First-principles data

compound; symmetry; system; method; remark; specific surface energy [J/m²]
(110) La4CuZn surface; P4/mmm; t_film = 5.2 Å; WC; doubtful: it includes the strain energy of another functional's geometry; 1.00